Within DFT-PBEsol, Al<sub>2</sub>ScGaN<sub>4</sub> in R3m, rhombohedral is found to have a Θ<sub>D</sub> (elastic) of 880.4 K.